Simulation summary

| crystal | space group | theory | spin magnetisation [T] |
|---|---|---|---|
| rhombohedral Ta3VMoSe10 | R3m | r2SCAN + SOC | 0.12 |